DFT results

| compound | symmetry | functional | result |
|---|---|---|---|
| SrV4O10 | Cm | r²SCAN+U | pressure derivative of the band gap -27.6 meV/GPa; calculated V(dE_g/dV) 2.50 eV; calculated direct-gap volume deformation potential a_V 0.98 eV; normalized volume derivative of the magnetic moment, (V/M)(dM/dV) 0.21; bulk modulus −V(∂P/∂V) 90.6 GPa |
| La17Al4Si9N33 | F-43m | r2SCAN | pressure derivative of the band gap 20.6 meV/GPa; calculated V(dE_g/dV) -3.02 eV; calculated direct-gap volume deformation potential a_V -3.02 eV; bulk modulus −V(∂P/∂V) 146 GPa |
| BaTeF | C2/m | r²SCAN+rVV10 | pressure derivative of the band gap -8.1 meV/GPa; calculated V(dE_g/dV) 0.31 eV; calculated direct-gap volume deformation potential a_V 1.36 eV; bulk modulus −V(∂P/∂V) 38.2 GPa |
| Co(SO4)F | P-1 | r²SCAN+U | pressure derivative of the band gap 15.8 meV/GPa; calculated V(dE_g/dV) -0.96 eV; calculated direct-gap volume deformation potential a_V -0.96 eV; normalized volume derivative of the magnetic moment, (V/M)(dM/dV) -0.05; bulk modulus −V(∂P/∂V) 60.8 GPa |
| FeHf2F11 | Ibam | r²SCAN+U | pressure derivative of the band gap 48.6 meV/GPa; calculated V(dE_g/dV) -3.69 eV; calculated direct-gap volume deformation potential a_V -3.83 eV; normalized volume derivative of the magnetic moment, (V/M)(dM/dV) 0.01; bulk modulus −V(∂P/∂V) 75.9 GPa |
| C18H20CuN6O8 | P-1 | r²SCAN+rVV10 | pressure derivative of the band gap -112 meV/GPa; calculated V(dE_g/dV) 1.88 eV; calculated direct-gap volume deformation potential a_V 1.85 eV; bulk modulus −V(∂P/∂V) 16.8 GPa |
| LaYCo2O6 | Pmc2_1 | r²SCAN+U | pressure derivative of the band gap 1.7 meV/GPa; calculated V(dE_g/dV) -0.35 eV; calculated direct-gap volume deformation potential a_V -0.25 eV; bulk modulus −V(∂P/∂V) 203 GPa |
| Rb3(B12H12)I | R-3m | r2SCAN | pressure derivative of the band gap 127 meV/GPa; calculated V(dE_g/dV) -1.88 eV; calculated direct-gap volume deformation potential a_V -2.14 eV; bulk modulus −V(∂P/∂V) 14.9 GPa |